First-principles data

- Ga₂S₂Te (space group I4₁md), sodium-for-gallium substitution, substituted fraction x = 1/16: PET-OMat-S+D3(BJ) (machine-learned potential) substitutional energy 1.03 eV
- Ti₆NO (space group P3̄1c): GGA-PBEsol lowest Γ-point phonon frequency excluding acoustic modes (imaginary reported as negative) 112.7 cm⁻¹
- BaLa₂Se₃ (space group P3̄m1), sulfur-for-selenium substitution (next to 3 Ba and 3 La), substituted fraction x = 1/12: r²SCAN D(E) averaged from about 0.4 eV below to about 0.4 eV above E_F 0.459 states/eV per atom
- MgZn2S2Se (space group P3m1), neutral Mg vacancy (next to 4 S), 48-atom cell, from the pure elements: PET-OMat-S (machine-learned potential) formation enthalpy 4.87 eV
- Zn₄S₃Te (space group P4̄m2), cadmium-for-zinc substitution (next to 4 S), substituted fraction x = 1/16: HSE computed widest band gap in the vicinity of the Fermi level 2.047 eV, computed ε(lowest unoccupied) − ε(highest occupied) 2.047 eV
- NbMo₃WAl (space group Cm): GGA-PBEsol computed energy band gap 0.00 eV
- CsBrF6 (space group R-3): HSE (remark: doubtful) m_h* (harmonic average over directions) 4.109 m₀
- BaLaBi (space group I4/mmm), neutral lanthanum interstitial, 30 atoms per supercell: HSE D(E) averaged from about 0.4 eV below to about 0.4 eV above E_F 0.854 states/eV per atom
- BaCuF₆ (space group R3̄m): HSE computed energy band gap 0.00 eV
- YAg₂GaAl(100) surface (space group P4/nmm), 6.2 Å thick film: PET-OMAD-S (machine-learned potential) surface energy γ 1.24 J/m²
- V4CrIr5 (space group P4/mmm), (110) surface, 7.6 Å film: r²SCAN work function Φ 4.93 eV
- Ga₂AlP₃ (space group F222): GGA-PBEsol formation enthalpy -0.06 eV atom⁻¹
- Co₃NiSi₂ (space group Pmn2₁), iridium-for-cobalt substitution (site 2 of 3), substituted fraction x = 1/12: HSE D(E) averaged from about 0.4 eV below to about 0.4 eV above E_F 0.225 states/eV per atom, spin polarisation near the Fermi level -0.97 %, M_tot per cell 14.05 Bohr magnetons, max. atomic spin moment m_s 1.667 Bohr magnetons
- CaY₈(110) surface (space group I4/mmm), 15.0 Å thick film: HSE D(E) averaged from about 0.2 eV below to about 0.2 eV above E_F 1.700 states/eV per atom
- Ti₃NbNiCu₃ (space group Pmm2): SevenNet-0 (machine-learned potential) elastic-constant Debye temperature T_D 303.1 K
- BaCa (space group R3̄m), yttrium-for-calcium substitution, substituted fraction x = 1/16: HSE substitutional energy 0.77 eV
- tungsten monoboride (WB) (space group C2/c), lead-for-tungsten substitution, substituted fraction x = 1/14: DFT-LDA D(E) averaged from about 0.4 eV below to about 0.4 eV above E_F 0.411 states/eV per atom
- TaNb₂Ge₂ (space group P4/mbm), arsenic-for-germanium substitution, substituted fraction x = 1/12: r²SCAN unit-cell parameter a 6.838 Å, c 3.558 Å, ⟨d_NN⟩ (dopant site, 9-fold coordination) 2.678 Å, relative change in mean atomic volume 0.101 %
- TiTaW(112̄0) surface (space group P3m1), 9.0 Å thick film: GGA-PBEsol D(E) averaged from about 0.2 eV below to about 0.2 eV above E_F 1.127 states/eV per atom
- Pt5AlSn (space group P4/mmm), neutral H interstitial, 28-atom cell: HSE D(E) averaged from about 0.4 eV below to about 0.4 eV above E_F 0.277 states/eV per atom
- zinc monoxide (ZnO) (space group Pnma), (100) facet, 8.5 Å thick film: r2SCAN-L IP 5.68 eV [experimental value: ZnO (P63mc): ionisation energy = 7.3 eV (n-type, photoelectric emission)]
- Ca₂SnTe₃ (space group C2/m): GW (G0W0@r2SCAN) computed widest band gap in the vicinity of the Fermi level 1.682 eV, computed ε(lowest unoccupied) − ε(highest occupied) 1.682 eV
- Co₂PtNi₂Al₅(110) surface (space group P4/mmm), 8.0 Å thick film: r²SCAN surface energy γ 1.93 J/m²
- Co3RuAg6Cu6 (space group Pm): r²SCAN (remark: doubtful) excess enthalpy over a mechanical mixture of R3̄m Co₂Ag₃Cu₃ and R3̄m Ru₂Ag₃Cu₃ -3.777 meV per atom